DFT results

Hg<sub>2</sub>PdRb<sub>2</sub>Cl<sub>8</sub> (C2/m), +1.5% shear strain between [010] and [001] by HSE12 → calculated minimum direct band gap 3.920 eV